Computed values

- hydrogen at the (11-21)[1-100] symmetric tilt grain boundary in hcp ruthenium, 1 solute atom per 0.84 nm²: r²SCAN (remark: this method missed its lab check) solute trapping energy at the most stable trap site relative to an interstitial site in bulk Ru, negative if trapped 0.01 eV